First-principles data

Calculations on Ga2AlBN4 (space group Cm, No. 8) (at 4.5 GPa) with rVV10 yield a longest center-to-vertex distance in the N coordination polyhedron of 1.826 Å and a volumetric strain of -12.87 %.
With PBE, we obtain for InGa2Al3N6 (space group Cm, No. 8) (at 4 GPa) a longest center-to-vertex distance in the N coordination polyhedron of 2.120 Å and a volumetric strain of -2.206 %.
With PBE, we obtain for In2Ga2N3As (space group Pm, No. 6) (+0.75% uniaxial strain along [100]) a longest center-to-vertex distance in the N coordination polyhedron of 2.285 Å.
With PBE, we obtain for GeSi2N4 (space group P21/m) (+1% uniaxial strain along [001]) a longest center-to-vertex distance in the N coordination polyhedron of 1.865 Å and a mean transverse normal strain of -0.280 %.
With PBE, we obtain for HfWMo2N4 (space group P2/m) (at 2 GPa) a longest center-to-vertex distance in the N coordination polyhedron of 2.240 Å and a volumetric strain of -0.611 %.
Calculations on ordered Si0.5Ge2.5N4 (space group Pm, No. 6) (+0.75% biaxial strain in the (001) plane) with r2SCAN yield a longest center-to-vertex distance in the N coordination polyhedron of 1.874 Å and a lattice strain perpendicular to the (001) planes of -0.604 %.
Calculations on Ga5AlN5P (space group Cm, No. 8) (-0.5% uniaxial strain along [010]) with PBE yield a longest center-to-vertex distance in the N coordination polyhedron of 2.089 Å and a mean transverse normal strain of 0.112 %.
With r2SCAN, we obtain for Nb2CN (space group C2/m, No. 12) (+4.5% uniaxial strain along [100]) a longest center-to-vertex distance in the N coordination polyhedron of 2.467 Å and a mean transverse normal strain of -0.939 %.
With PBE, we obtain for GaAl4BN6 (space group Cm) (at 3 GPa) a longest center-to-vertex distance in the N coordination polyhedron of 1.962 Å and a volumetric strain of -1.426 %.